Within ωB97M-V//ωB97X-D3(BJ), the gas-phase addition WO2Cl2 + Si2H6 → WO(SiH3O)(SiH3)Cl2 is found to have a Eckart tunneling factor at the highest transition state (100 °C) of 1, a Eckart tunneling factor at the highest transition state (200 °C) of 1, a Eckart tunneling factor at the highest transition state (300 °C) of 1 and a Eckart tunneling factor at the highest transition state (400 °C) of 1.
the gas-phase reaction MoOF4 + SiF(OSiH3)3 → Mo(OSi(OSiH3)3)F5 (second reactant: a molecular model of a fluoride; surface modeled: silica) was studied in ωB97M-V//ωB97X-D3(BJ) (ωB97X-V for some structures), where its Eckart tunneling factor at the highest transition state (100 °C) equals 1, its Eckart tunneling factor at the highest transition state (200 °C) equals 1, its Eckart tunneling factor at the highest transition state (300 °C) equals 1 and its Eckart tunneling factor at the highest transition state (400 °C) equals 1.
the gas-phase reaction Hf(CH3O)3Cp + SiH3OH → Hf(OSiH3)(CH3O)3 + CpH (second reactant: a molecular model of a lone silanol, in its smallest model; surface modeled: silica) was studied in ωB97M-V//ωB97X-D3(BJ), where its Eckart tunneling factor at the highest transition state (100 °C) equals 2.7, its Eckart tunneling factor at the highest transition state (200 °C) equals 1.8, its Eckart tunneling factor at the highest transition state (300 °C) equals 1.5 and its Eckart tunneling factor at the highest transition state (400 °C) equals 1.3.
the gas-phase oxidative addition PtCl2(CO)2 + HCl → PtHCl3(CO)2 was studied in ωB97M-V//ωB97X-D3(BJ), where its Eckart tunneling factor at the highest transition state (100 °C) equals 1.7, its Eckart tunneling factor at the highest transition state (200 °C) equals 1.4, its Eckart tunneling factor at the highest transition state (300 °C) equals 1.2 and its Eckart tunneling factor at the highest transition state (400 °C) equals 1.2.
the vapor-phase conversion of TiF4 and CH3 into TiF3 and CH3F by an abstraction mechanism was studied in ωB97M-V//ωB97X-D3(BJ), where its Eckart tunneling factor at the highest transition state (100 °C) equals 2.3, its Eckart tunneling factor at the highest transition state (200 °C) equals 1.6, its Eckart tunneling factor at the highest transition state (300 °C) equals 1.4 and its Eckart tunneling factor at the highest transition state (400 °C) equals 1.3.
Within ωB97M-V//ωB97X-D3(BJ), the vapor-phase oxidative addition (OA) step RhCl(CO)2 + Si2H6 → Rh(SiH3)2Cl(CO)2 is found to have a Eckart tunneling factor at the highest transition state (100 °C) of 1, a Eckart tunneling factor at the highest transition state (200 °C) of 1, a Eckart tunneling factor at the highest transition state (300 °C) of 1 and a Eckart tunneling factor at the highest transition state (400 °C) of 1.
Within ωB97M-V//ωB97X-D3(BJ), the gas-phase reaction Al(CH3)3 + HOSiH2OSiH2OH → Al(OSiH2OSiH2OH)(CH3)2 + CH4 (second reactant: a molecular model of a pair of neighbouring silanols; surface modeled: silica) is found to have a Eckart tunneling factor at the highest transition state (100 °C) of 1, a Eckart tunneling factor at the highest transition state (200 °C) of 1, a Eckart tunneling factor at the highest transition state (300 °C) of 1 and a Eckart tunneling factor at the highest transition state (400 °C) of 1.
Within ωB97M-V//ωB97X-D3(BJ), the gas-phase silylation Cu(Me-amd) + SiH4 → Cu(SiH3) + HMe-amd (HMe-amd: N,N'-dimethylacetamidine, Me-amd: N,N'-dimethylacetamidinate) is found to have a Eckart tunneling factor at the highest transition state (100 °C) of 1, a Eckart tunneling factor at the highest transition state (200 °C) of 1, a Eckart tunneling factor at the highest transition state (300 °C) of 1 and a Eckart tunneling factor at the highest transition state (400 °C) of 1.
the gas-phase addition Nb((CH3)3CN)(N(CH3)2)3 + HCl → Nb((CH3)3CNH)(N(CH3)2)3Cl was studied in ωB97M-V//ωB97X-D3(BJ), where its Eckart tunneling factor at the highest transition state (100 °C) equals 1, its Eckart tunneling factor at the highest transition state (200 °C) equals 1, its Eckart tunneling factor at the highest transition state (300 °C) equals 1 and its Eckart tunneling factor at the highest transition state (400 °C) equals 1.
Within ωB97M-V//ωB97X-D3(BJ), the gas-phase protolysis Pt(CH3)3Cp + CH3OH → Pt(CH3O)(CH3)2Cp + CH4 is found to have a Eckart tunneling factor at the highest transition state (100 °C) of 3.8, a Eckart tunneling factor at the highest transition state (200 °C) of 2.1, a Eckart tunneling factor at the highest transition state (300 °C) of 1.6 and a Eckart tunneling factor at the highest transition state (400 °C) of 1.4.
the gas-phase abstraction CuCl + H → Cu + HCl was studied in ωB97M-V//ωB97X-D3(BJ), where its Eckart tunneling factor at the highest transition state (100 °C) equals 1, its Eckart tunneling factor at the highest transition state (200 °C) equals 1, its Eckart tunneling factor at the highest transition state (300 °C) equals 1 and its Eckart tunneling factor at the highest transition state (400 °C) equals 1.
Within ωB97M-V//ωB97X-D3(BJ), MoOCl3 + SiH4 → Mo(SiH3)(OH)Cl3 (addition, gas phase) is found to have a Eckart tunneling factor at the highest transition state (100 °C) of 6.1, a Eckart tunneling factor at the highest transition state (200 °C) of 2.7, a Eckart tunneling factor at the highest transition state (300 °C) of 1.9 and a Eckart tunneling factor at the highest transition state (400 °C) of 1.6.
the gas-phase addition CrO2Cl2 + H2 → Cr(OH)2Cl2 was studied in ωB97M-V//ωB97X-D3(BJ), where its Eckart tunneling factor at the highest transition state (100 °C, singlet path) equals 15, its Eckart tunneling factor at the highest transition state (200 °C, singlet path) equals 3.8, its Eckart tunneling factor at the highest transition state (300 °C, singlet path) equals 2.3 and its Eckart tunneling factor at the highest transition state (400 °C, singlet path) equals 1.8.
the gas-phase ligand exchange Ni(CH2CHCH2)Cp + Zn(C2H5)2 → Ni(C2H5)Cp + Zn(CH2CHCH2)(C2H5) was studied in ωB97M-V//ωB97X-D3(BJ), where its Eckart tunneling factor at the highest transition state (100 °C) equals 1, its Eckart tunneling factor at the highest transition state (200 °C) equals 1, its Eckart tunneling factor at the highest transition state (300 °C) equals 1 and its Eckart tunneling factor at the highest transition state (400 °C) equals 1.
Within ωB97M-V//ωB97X-D3(BJ), the gas-phase reaction MoF6 + SiH3NHSiH3 → Mo(N(SiH3)2)F5 + HF (second reactant: a molecular model of an imide bridge; surface modeled: silicon nitride) is found to have a Eckart tunneling factor at the highest transition state (100 °C) of 1.1, a Eckart tunneling factor at the highest transition state (200 °C) of 1.1, a Eckart tunneling factor at the highest transition state (300 °C) of 1 and a Eckart tunneling factor at the highest transition state (400 °C) of 1.
the gas-phase ligand exchange Nb((CH3)3CN)(N(CH3)2)3 + SiH2Cl2 → Nb((CH3)3CN)(N(CH3)2)2Cl + SiH2ClN(CH3)2 was studied in ωB97M-V//ωB97X-D3(BJ), where its Eckart tunneling factor at the highest transition state (100 °C) equals 1, its Eckart tunneling factor at the highest transition state (200 °C) equals 1, its Eckart tunneling factor at the highest transition state (300 °C) equals 1 and its Eckart tunneling factor at the highest transition state (400 °C) equals 1.